- gaseous MoCpH, name: (cyclopentadienyl)hydridomolybdenum: PBE0-D3(BJ)//ωB97X-D3(BJ) (remark: a ground state's spin is unsure) electronic energy of the quintet relative to the triplet 0.08 eV
- gaseous Mo(allyl)(CO)⁻, triplet, anion of: (allyl)(carbonyl)molybdenum: PBE0-D3(BJ)//ωB97X-D3(BJ) (remark: a ground state's spin is unsure) electronic energy of the quintet relative to the triplet 0.04 eV
- gaseous Os(OH)2, name: dihydroxoosmium: B2GP-PLYP-D3(BJ)//ωB97X-D3(BJ) (remark: a ground state's spin is unsure) electronic energy of the quintet relative to the triplet 0.11 eV
- gaseous Fe(allyl)⁺, triplet, cation of: (allyl)iron: PBE0-D3(BJ)//ωB97X-D3(BJ) (remark: a ground state's spin is unsure) electronic energy of the quintet relative to the triplet 0.02 eV
- gaseous OsI3⁺, triplet, cation of: osmium triiodide: r²SCAN-D4//ωB97X-D3(BJ) electronic energy of the quintet relative to the triplet 0.26 eV
- gaseous Nb(NEt2)2⁻, triplet, anion of: bis(diethylamido)niobium: B2GP-PLYP-D3(BJ)//ωB97X-D3(BJ) (remark: spin-contaminated) electronic energy of the quintet relative to the triplet 0.19 eV
- gaseous MnCp2⁺, triplet, cation of: bis(cyclopentadienyl)manganese: PBE0-D3(BJ)//ωB97X-D3(BJ) electronic energy of the quintet relative to the triplet 0.29 eV
- gaseous RhO⁻, triplet, anion of: rhodium monoxide: ωB97M-V//ωB97X-D3(BJ) electronic energy of the quintet relative to the triplet 0.34 eV
- gaseous WCpH2⁻, triplet, anion of: (cyclopentadienyl)dihydridotungsten: ωB97M-V//ωB97X-D3(BJ) electronic energy of the quintet relative to the triplet 0.17 eV
- gaseous Mn(CO)2⁻, triplet, anion of: dicarbonylmanganese: ωB97M-V//ωB97X-D3(BJ) (remark: the quintet is spin-contaminated, so the true gap may differ much; a ground state's spin is unsure; spin-contaminated) electronic energy of the quintet relative to the triplet -0.03 eV
- gaseous TiCp⁻, triplet, anion of: (cyclopentadienyl)titanium: PBE0-D3(BJ)//ωB97X-D3(BJ) (remark: a ground state's spin is unsure) electronic energy of the quintet relative to the triplet -0.04 eV
- gaseous Mo(CO)(PH3), name: carbonyl(phosphine)molybdenum: r²SCAN-D4//ωB97X-D3(BJ) (remark: a ground state's spin is unsure; the neutral has a lower form) electronic energy of the quintet relative to the triplet 0.09 eV
- gaseous Mn(CO)3⁻, triplet, anion of: tricarbonylmanganese: B2GP-PLYP-D3(BJ)//ωB97X-D3(BJ) (remark: a ground state's spin is unsure) electronic energy of the quintet relative to the triplet 0.36 eV
- gaseous MoCpBr2⁻, triplet, anion of: dibromo(cyclopentadienyl)molybdenum: r²SCAN-D4//ωB97X-D3(BJ) electronic energy of the quintet relative to the triplet 0.24 eV